According to r²SCAN+rVV10//rev-vdW-DF2, the step in which adsorbed MoCl₂ and adsorbed H react to give adsorbed MoCl and adsorbed HCl on Mo(111) (remark: the same calculation in rev-vdW-DF2 missed its lab check; only an estimate, as no saddle converged; a reactant or product has no intact minimum) has a barrier height from the separately adsorbed reactants of 3.48 eV.
At the optB88-vdW//rev-vdW-DF2 level, the reaction Ru(EtCp)(dmpd)* + O* → Ru(CH3C(CH2)CC(CH2)CH3)(EtCp)* + OH* on Ru(10-11) (dmpd: 2,4-dimethylpentadienyl) (remark: the same calculation in rev-vdW-DF2 missed its lab check) shows a barrier height from the separately adsorbed reactants of 1.74 eV.
According to rev-vdW-DF2, the surface reaction Rh(CH₂CHCH₂)₃(ads) + H(ads) → Rh(CH₂CHCH₂)₂(ads) + CH₃CHCH₂(ads) on Rh(111) bearing 5.1 preadsorbed H per nm² (1.57 nm² cell) (remark: this method missed its lab check on clean surfaces' barriers; a lower path, on which other bonds change too, may exist; only an estimate, as no saddle converged) has a barrier height from the separately adsorbed reactants of 0.52 eV.
At the rev-vdW-DF2 level, the step in which adsorbed CNC(CH₃)NCHO and adsorbed O react to give adsorbed CNC(CH₃)NCO and adsorbed OH on Ir(111) (remark: this method missed its lab check) shows a barrier height from the separately adsorbed reactants of 2.23 eV.